Simulation summary

| Formula | Space group | Case | Functional | Atomic volume [Å3/atom] |
|---|---|---|---|---|
| ScCu₂InO₄ | C2/m | biaxially strained by +3% in the (010) plane | PBEsol | 13.6 |